compound & method & remark & result \\
\hline
single Cu adatom at a close-packed step of fcc Co(100) & RPBE & - & d$_{NN}$(Co) at the step foot 2.47 Å; q$_{Bader}$ at the step foot -0.06 e; absolute value of the Hirshfeld magnetic moment at the step's foot 0.05 μ_B \\
single Mo adatom on the Cu(100) surface whose outermost layer is one-quarter Co & PBEsol & functionals disagree on its spin; the added element's arrangement is assumed & shortest interatomic distance to Co at the equilibrium adsorption site (lowest in energy) 2.05 Å; height above the topmost atom of the clean surface at the most stable adsorption site 1.45 Å; Bader charge at the lowest-energy site 0.41 e; abs(μ$_{spin}$) on the adatom (Hirshfeld, lowest site) 1.19 μ_B \\